DFT results

1. the gas-phase reaction TeH(OH) → TeH + OH: PBE0-D3(BJ) Te-O distance to the leaving ligand in the reactant 1.964 Å, total Wiberg-Mayer bond order to the leaving ligand 0.84, relaxed force constant of the bond that breaks 325 N/m, Bader charge on the leaving ligand in the reactant -0.55 e, electronic dissociation energy to unrelaxed fragments 278 kJ/mol
2. reaction H2* → 2 H* on N-terminated ε-TaN(10-11): optB88-vdW//rev-vdW-DF2 (remark: the same calculation in rev-vdW-DF2 missed its lab check; it probably has a faster way to split; no saddle, as the path falls straight to the products; a reactant or product has no intact minimum) energy of the proposed path's top relative to the gas-phase reactant -0.57 eV
3. the aqueous conversion of [Zn(C4H4O6)(H2O)5] (octahedral, singlet, ligand bound by 1 carboxyl O, protonated at alcohol O ×2) to [Zn(C4H4O6)(H2O)3] (octahedral, singlet, ligand bound by 1 alcohol OH and 2 carboxyl O, protonated at alcohol O and coordinated alcohol O), balanced by liquid water; ligand, in any protonation state: L-tartrate: PBE0-D3(BJ)/SMD//B3LYP-D4 with no outer waters (remark: not checked against measurements) standard Gibbs energy change at 25 °C -4.8 kJ/mol
4. one additional F atom incorporated in an amorphous Ti$_{35}$Si$_{22}$N$_{43}$ matrix, in one cell, at the most stable site, with nearby atoms Ti 1.99, Ti 2.10, N 2.69 Å away: DFT-r2SCAN (remark: a learned potential made the glass) vibrational frequency of F in the fixed host (lowest of three modes) 123 cm⁻¹, vibrational frequency of F in the fixed host (middle of three modes) 275 cm⁻¹, vibrational frequency of F in the fixed host (highest of three modes) 352 cm⁻¹
5. orthorhombic Pca2_1 Hf$_{0.5}$Zr$_{0.5}$O$_{2}$ with La and Ce on 12.5% and 6.25% of the cation sites and compensating V_O on 3.12% of the O sites, mechanically free, single Hf$_{13}$Zr$_{13}$La$_{4}$Ce$_{2}$O$_{62}$ SQS, monodomain, long axis as 1, polarization as 3, sign of P taken from the fluorite reference: r²SCAN+rVV10 (remark: not checked against measurements; the polar phase is strongly distorted) piezoelectric constant d33 -1.2 pm/V, piezoelectric constant d31 -0.5 pm/V, piezoelectric constant d32 -1.5 pm/V, piezoelectric constant d15 2.2 pm/V, piezoelectric constant d24 6.4 pm/V, piezoelectric constant d33,f of a clamped film (along c) -1.91 pm/V
6. gas-phase dissociative electron attachment e⁻ + Mg(tBu)Cl → MgCl + tBu⁻: r²SCAN-D4//ωB97X-D3(BJ) (remark: not checked against measurements) thermochemical threshold energy at 0 K 1.91 eV
7. VSi$_{2}$ (space group P6$_{2}$22, no. 180), free-standing wire, 0.65 nm across and running along [2$\bar{1}$$\bar{1}$0],, 12 atoms per unit cell, composition V$_{4}$Si$_{8}$: PBEsol on rescaled r²SCAN geometries (remark: not checked against measurements; partly reconstructed from the ideal cut) excess energy over the bulk crystal (0 K) 1.155 eV/atom, excess energy per nominal surface area (0 K) 2.41 J/m²
8. aqueous cleavage of the Ge-O bond of Ge(GeH3)3-OH (a cluster model of germanium) by HF2⁻, 3 added explicit waters, c(etchant) = 1 mol/L, along the associative path: PBE0-D3(BJ)/SMD//B3LYP-D4 (remark: this method missed its lab check; the change with temperature is unreliable) log10 of the Eyring rate per bond in s⁻¹ (80 °C, 1 mol/L of etchant) 2.7
9. Heusler Au2ZrIn (space group Fm-3m), r2SCAN structure: DFT-PBEsol product ρλ of resistivity and mean free path (constant mean free path) 14.4 ×10⁻¹⁶ Ω m²
10. an O vacancy with 2 N in place of 2 O beside it near the interface of amorphous HfO2 on amorphous In2O3, 0.0 Å into the amorphous HfO2 from interface 1: HISS (remark: one site in one model; a metastable level in HSE06; the defect moves or rebonds away from this site; includes a wider rearrangement of the stack; the same calculation in HSE06 missed its lab check) transition level above valence band of amorphous In2O3 (+1/0) 2.71 eV
11. the Σ13 (431)[-111] symmetric tilt grain boundary in fluorite CoSi2: DFT-r2SCAN shortest Co-Co distance 2.36 Å, shortest Co-Si distance 2.12 Å, shortest Si-Si distance 2.34 Å
12. freestanding (101)-oriented tetragonal HfO$_{2}$ (P42/nmc) thin film with a thickness of 5 cation layers, hkl relative to a 3.6 Å × 3.6 Å × 5.2 Å cell, unpassivated: r²SCAN on r²SCAN+rVV10 geometries (remark: not checked against measurements) energy of the crystal that it was cut from relative to the bulk monoclinic (P21/c) phase 147.5 meV per cation
13. the aqueous cleavage of the Si-Si bond of SiH2-Si on an edge of a ten-atom cage cut from silicon and capped with H, as on a (100) face (a cluster model of silicon) by OH⁻, 3 further explicit waters, etchant at 1 mol/L, associative path: ωB97M-V/C-PCM//B3LYP-D4 (remark: this method missed its lab check) Gibbs energy barrier at 25 °C (largest rise from the reactants or any minimum reached first) 45.2 kJ/mol, log10 of the Eyring rate per bond in s⁻¹ (25 °C, 1 mol/L of etchant) 4.9
14. amorphous sp²-BN, one NH3 molecule, at the transition state in the bottleneck of one simulation cell, within a ring of 9 B and 9 N, centered 2.48 Å from the nearest atom of the unperturbed glass, shortest contact H···N 1.96 Å: r²SCAN+rVV10 (remark: the glass is a bond-switching model; for the intact gas, which may also react with the glass; the barrier is only a lower bound for its path; one of the path's saddles is unconfirmed, so the barrier may be too low; a lower path may be missing) Bader charge of the molecule 0.00 e, longest bond length in the molecule 1.019 Å, largest displacement of an atom of the glass 0.29 Å, strain energy of the glass 0.33 eV
15. pair of neutral Mg and Ti atoms in vacuum, state: lowest found, energy reference: free atoms: scalar-relativistic ωB97M-V (remark: not checked against measurements) interaction energy (0.15 Å apart) 9354.3 eV, interaction energy (0.2 Å apart) 5354.3 eV, interaction energy (0.25 Å apart) 3360.8 eV, interaction energy (0.3 Å apart) 2280.7 eV, interaction energy (0.35 Å apart) 1626.1 eV, interaction energy (0.4 Å apart) 1143.0 eV
16. second transition state in the aqueous cleavage of the Si-Si bond of Si(SiH3)F2-SiH3 (a cluster model of silicon) by HF with HCl, 3 further explicit waters, etchant at 1 mol/L, its parts already together, associative path; at this point: Si-Si breaks and H transfer: ωB97M-V/SMD//B3LYP-D4 Si-Si Wiberg bond order (bond to the leaving group) 0.34, intrinsic atomic orbital charge on the central Si 1.54 e, intrinsic atomic orbital charge on the leaving Si -0.15 e
17. the transition state for diffusion of H into the stepped Mo(321) surface, the most weakly bound atom of an adsorbed layer of 10.8 H atoms/nm² (6 per cell), with the others left on the surface, between its most stable site on the surface and that up to 2.15 Å deep: rev-vdW-DF2 largest displacement of a host atom (in the cell, from all its H atoms together) 0.27 Å, strain energy of the host lattice (in the cell, from all its H atoms together) 0.65 eV
18. bare a-InGaZnO$_{4}$, surface Zn atom (bonded to H and 3 O; 1.1 Å below the adsorbate-free surface's top heavy atom) beside intact adsorbed SiH2I2, coverage 0.86 × 10¹⁴ cm⁻²: HSE06 ΔSCF on r²SCAN+rVV10 geometries (remark: its lab check passed, but had no case like this; one small patch, and a learned potential made the glass; at best metastable, as a reacted form is lower) core-level Zn 2p3/2 binding-energy shift (relative to the substrate's own line) 1.30 eV
19. O vacancy with added F near the interface of SiO2 on the polar faces of GaN, interface 1 between GaN (Ga face, (0001)) and amorphous SiO$_{2}$, 0.7 Å into the SiO$_{2}$: DFT-r2SCAN (remark: one site in one model; shallow levels aren't counted) stable charge with the Fermi level at the VBM of GaN 1 e, stable charge with the Fermi level at the CBM of GaN 0.00 e
20. reaction Ni(dmap)2* + H* → Ni(dmap)* + Hdmap* on Ni/Si-terminated NiSi(111), Hdmap: 1-dimethylamino-2-propanol, dmap: 1-dimethylamino-2-propoxide: rev-vdW-DF2 (remark: this method missed its lab check; the saddle is only one stage's, and another may be higher; DFT didn't follow the whole path) activation barrier from the separately adsorbed reactants 1.04 eV
21. aqueous cleavage of the B-N bond of B(OH)2-NHBH2 (a cluster model of boron nitride) by water, associative pathway in pure water, 3 extra explicit H2O: ωB97M-V/C-PCM//B3LYP-D4 (remark: this method missed its lab check) Gibbs energy of the reactant complex relative to the separated reactants (25 °C) 15.7 kJ/mol, Gibbs energy of the first transition state relative to the separated reactants (B-O forms, 25 °C) 49.2 kJ/mol, Gibbs energy of the intermediate relative to the separated reactants (adduct, 25 °C) 47.5 kJ/mol, Gibbs energy of the second transition state relative to the separated reactants (B-N breaks and 4 H transfers, 25 °C) 122.8 kJ/mol, Gibbs energy of the product complex relative to the separated reactants (25 °C) -17.8 kJ/mol
22. S on O's site near the interface of amorphous Al2O3 on monolayer MoS2, 1.0 Å deep in the a-Al$_{2}$O$_{3}$ layer measured from interface 1, bonded to 3 Al: HISS (remark: one site in one model; a metastable level in HSE06; includes a wider rearrangement of the stack; not converged with the cell's size; the same calculation in HSE06 missed its lab check) transition level above valence band of monolayer MoS2 (+2/+1) 0.96 eV, transition level above valence band of monolayer MoS2 (+1/0) 0.49 eV
23. CH2CN adsorbed on N/Ti-terminated TiN(100): rev-vdW-DF2 shortest bond from adsorbate C to surface Ti 2.38 Å, shortest bond from adsorbate N to surface Ti 2.23 Å, C-H bond length within the adsorbate 1.10 Å, C-C bond length within the adsorbate 1.39 Å, C-N bond length within the adsorbate 1.19 Å
24. AlF$_{2}$* dissociation to AlF* + F* on the IrAl(110) surface exposing both Al and Ir: harmonic transition-state theory on rev-vdW-DF2 (remark: this method missed its lab check on barriers) log10 of the forward rate constant in s⁻¹ (200 °C) 2.7, log10 of the forward rate constant in s⁻¹ (300 °C) 4.6, log10 of the forward rate constant in s⁻¹ (400 °C) 5.9, log10 of the backward rate constant in s⁻¹ (300 °C, per site at unit coverages) 11.2
25. strained Si$_{0.5}$Ge$_{0.5}$(001)-(2×1):H, lattice-matched in plane to Si (−2.0%), with the reaction site excluded from the H coverage, reaction SiH2Cl2(g) → SiH2Cl* + Cl* (dissociative adsorption) at the two atoms of one dimer (bare Ge and bare Ge), in-plane supercell area 2.36 nm²: transition-state theory on HSE06-D3(BJ)//r²SCAN+rVV10 with a ωB97M-V cluster correction (remark: r2SCAN+rVV10 missed its lab check on barriers; one random arrangement of the alloy) log10 of the rate of crossing the barrier in s⁻¹ (from the gas at 1 Torr, per free site, 400 °C) 0.8, log10 of the rate of crossing the barrier in s⁻¹ (from the gas at 1 Torr, per free site, 600 °C) 1.0, log10 of the rate of crossing the barrier in s⁻¹ (from the gas at 1 Torr, per free site, 800 °C) 1.2, log10 of the rate of crossing the barrier in s⁻¹ (from the gas at 1 Torr, per free site, 1000 °C) 1.3, log10 of the rate constant of crossing the barrier in s⁻¹ (from the adsorbed state, 400 °C) 7.7, log10 of the rate constant of crossing the barrier in s⁻¹ (from the adsorbed state, 600 °C) 8.6
26. HBr(ads) on bare β-phase Si$_{3}$N$_{4}$(0001), coverage 0.67 × 10¹⁴ cm⁻², molecular state: r²SCAN+rVV10 (remark: the surface is metastable, as it has a lower form; at best metastable, as a reacted form is lower in r2SCAN+rVV10) net Bader charge on the adsorbate 0.05 e, vacuum level shift on adsorption -0.58 eV
27. t-HfO$_{2}$ (space group P42/nmc) with uncompensated vacancies on 3.12% of the O sublattice, Hf$_{32}$O$_{62}$ supercell, cell shape and volume relaxed to zero stress: DFT-PBEsol (remark: the same calculation in r2SCAN+rVV10 missed its lab check) energy relative to the polar Pca21 phase 69.4 meV per formula unit
28. bare NiAl (110) substrate, F atom (bonded to 2 Al of the surface; one of 2 alike) of reacted F2 (split into 2 × F (on Al)), coverage 1.08 × 10¹⁴ cm⁻²: PBEsol ΔSCF on r²SCAN+rVV10 geometries (remark: not checked against measurements; other products may be lower) core-level F 1s binding-energy shift (relative to F bonded to F in gaseous F2, after adding the adsorbate-free surface's work function) -7.05 eV
29. intrinsic stacking fault on (111) in a random diamond-cubic Si0.167Ge0.833 alloy, no segregation: DFT-r2SCAN expansion normal to the fault 0.037 Å
30. interstitial H in amorphous In-Ga oxide (In:Ga = 3:1), 180-atom sample no. 7: r²SCAN + transition-state theory (remark: a learned potential made the glass; the activation energy is too high, to judge by measurements) activation energy of the defect's diffusivity (charge +1, 100 to 400 °C) 1.11 eV, log10 of the diffusivity's Arrhenius prefactor in cm²/s (charge +1, 100 to 400 °C) -1.3
31. gas-phase reaction TaEt → Ta + Et: a collision-limit estimate on CCSD(T)//PBE0-D3(BJ) (remark: not checked against measurements; spin-orbit coupling is treated only roughly) log10 of an upper bound on the high-pressure rate constant in s⁻¹ (200 °C) -5.3, log10 of an upper bound on the high-pressure rate constant in s⁻¹ (300 °C) -1.6, log10 of an upper bound on the high-pressure rate constant in s⁻¹ (400 °C) 1.0
32. gaseous SbF2⁻, singlet, anion of: antimony difluoride: B2GP-PLYP-D3(BJ)//ωB97X-D3(BJ) electronic energy of the triplet relative to the singlet 0.23 eV